Computed values

r2SCAN molecular dynamics run on H-terminated Si(100)-(2×1) (one H per dimer atom), recoil ejection of H from the surface, kick along the outward normal to the H atom, which has 1 H-Si bond to the surface and is outermost, 1.18 nm² cell at 0 K, one trajectory after a recoil of 3.724 eV finished: potential energy gained by the system at time 2.13 fs = 1.09 eV, potential energy gained by the system at time 4.9 fs = 2.45 eV, potential energy gained by the system at time 9.02 fs = 3.10 eV, potential energy gained by the system at time 14.83 fs = 3.37 eV
r2SCAN molecular dynamics run on bare W(100), one impact of a neutral 25 eV He atom, incident along the normal, on a line that passes 0.19 Å from W 1.5 Å below the top and 0.21 Å from W 4.7 Å below the top, slab at 0 K, depths below the host's highest atom, negative above it (remark: one trajectory, not a mean) finished: potential energy gained by the system at time 66 fs = 1.47 eV
r2SCAN molecular dynamics run on clean Si0.5Ge0.5(100) p(2x2) slab with tilted dimers, recoil ejection of Ge from the surface, kick along the outward normal to the Ge atom, which has 1 Ge-Ge and 2 Ge-Si bonds to the surface and lies 0.01 Å below the highest atom, 1.22 nm² cell at 0 K, one trajectory after a recoil of 7.778 eV finished: potential energy gained by the system at time 130.33 fs = 6.07 eV, potential energy gained by the system at time 170.08 fs = 6.36 eV
r2SCAN molecular dynamics run on bare Pt(111), one impact of a neutral 6.8 eV Xe atom, incident at 45° from the normal, on a line that passes 1.17 Å from Pt at the top and 1.94 Å from Pt at the top, slab at 0 K, depths below the host's highest atom, negative above it (remark: one trajectory, not a mean) finished: potential energy gained by the system at time 1.3 fs = -0.07 eV, potential energy gained by the system at time 24 fs = -0.11 eV, potential energy gained by the system at time 44.4 fs = -0.10 eV, potential energy gained by the system at time 64.9 fs = 0.07 eV, potential energy gained by the system at time 85.9 fs = 0.62 eV, potential energy gained by the system at time 108.7 fs = 2.40 eV
r2SCAN molecular dynamics run on fluorinated (-111)-oriented surface of monoclinic-phase HfO2 with fluorine at 18.3 atoms per square nanometre, one impact of a neutral 25 eV H atom, incident along the normal, aimed at a point 0.1 Å from the highest Hf atom, on a line that passes 0.54 Å from F 1.8 Å above the top and 0.10 Å from Hf at the top, slab at 0 K, depths below the host's highest atom, negative above it (remark: one trajectory, not a mean) finished: potential energy gained by the system at time 5.9 fs = 3.67 eV, potential energy gained by the system at time 6.9 fs = 2.88 eV, potential energy gained by the system at time 7.9 fs = 11.68 eV, potential energy gained by the system at time 9 fs = 1.96 eV, potential energy gained by the system at time 11.9 fs = 0.19 eV, potential energy gained by the system at time 13.9 fs = 0.33 eV
r2SCAN molecular dynamics run on β-Si3N4(0001) with 6.0 F and 6.0 NH per nm², recoil ejection of SiF from the surface, kick along the outward normal to the group SiF as a whole, which has 3 Si-N bonds to the surface and whose Si lies 1.28 Å below the highest atom, 1.50 nm² cell at 0 K, one trajectory after a recoil of 21.86 eV finished: potential energy gained by the system at time 5.73 fs = 2.39 eV, potential energy gained by the system at time 11.63 fs = 5.97 eV, potential energy gained by the system at time 19.05 fs = 9.56 eV, potential energy gained by the system at time 27.44 fs = 12.06 eV, potential energy gained by the system at time 37.19 fs = 14.18 eV, potential energy gained by the system at time 52.19 fs = 15.90 eV
r2SCAN molecular dynamics run on graphite (0001) substrate, one impact of a neutral 14 eV Ar atom, incident at 60° from the normal, on a line that passes 1.74 Å from C at the top and 1.03 Å from C at the top, slab at 0 K, depths below the host's highest atom, negative above it (remark: one trajectory, not a mean) finished: potential energy gained by the system at time 43.7 fs = 2.52 eV, potential energy gained by the system at time 51.1 fs = 2.84 eV, potential energy gained by the system at time 70.3 fs = 2.75 eV, potential energy gained by the system at time 89.6 fs = 2.43 eV, potential energy gained by the system at time 108.9 fs = 2.44 eV, potential energy gained by the system at time 128.1 fs = 2.62 eV
r2SCAN molecular dynamics run on initially bare Cu(111), after adding 9.1 Cl per nm², one impact of a neutral 25 eV Ar atom, incident along the normal, aimed at a point 0.1 Å from the middle of the widest gap between the top atoms, on a line that passes 0.09 Å from Cu 0.5 Å below the top and 1.39 Å from Cu 2.5 Å below the top, slab at 0 K, depths below the host's highest atom, negative above it (remark: one trajectory, not a mean) finished: potential energy gained by the system at time 46.6 fs = 10.80 eV, potential energy gained by the system at time 62.5 fs = 7.65 eV, potential energy gained by the system at time 79.1 fs = 10.59 eV, potential energy gained by the system at time 95.2 fs = 11.42 eV, potential energy gained by the system at time 111.1 fs = 12.70 eV, potential energy gained by the system at time 154.8 fs = 10.56 eV
r2SCAN molecular dynamics run on α-cristobalite SiO2(101) slab bearing 4.9 fluorine atoms per square nanometer, recoil ejection of F from the surface, kick 25° from the outward normal at a random open azimuth to the F atom, which has 1 F-Si bond to the surface and is outermost, 1.63 nm² cell at 0 K, one trajectory after a recoil of 8.116 eV finished: potential energy gained by the system at time 7.41 fs = 2.60 eV, potential energy gained by the system at time 15.56 fs = 4.76 eV, potential energy gained by the system at time 26.57 fs = 6.16 eV, potential energy gained by the system at time 43.82 fs = 6.81 eV, potential energy gained by the system at time 61.56 fs = 7.26 eV
r2SCAN molecular dynamics run on initially bare TiN(100), then modified (added O: 2.8 per nm²), recoil ejection of TiO from the surface, kick along the outward normal to the group TiO as a whole, which has 5 Ti-N bonds to the surface and whose Ti lies 1.65 Å below the highest atom, 0.71 nm² cell at 0 K, one trajectory after a recoil of 7.482 eV finished: potential energy gained by the system at time 12.71 fs = 1.12 eV, potential energy gained by the system at time 23.52 fs = 2.75 eV, potential energy gained by the system at time 39.5 fs = 4.46 eV, potential energy gained by the system at time 59.15 fs = 5.82 eV, potential energy gained by the system at time 90.02 fs = 6.56 eV, potential energy gained by the system at time 132.13 fs = 6.78 eV
r2SCAN molecular dynamics run on bare Mo(110) slab, one impact of a neutral 35 eV Ar atom, incident along the normal, on a line that passes 0.87 Å from Mo at the top and 0.84 Å from Mo 2.1 Å below the top, slab at 0 K, depths below the host's highest atom, negative above it (remark: one trajectory, not a mean) finished: potential energy gained by the system at time 1 fs = -0.03 eV, potential energy gained by the system at time 6 fs = -0.01 eV, potential energy gained by the system at time 11 fs = 0.18 eV, potential energy gained by the system at time 16 fs = 1.19 eV, potential energy gained by the system at time 21.3 fs = 8.02 eV, potential energy gained by the system at time 26.4 fs = 19.23 eV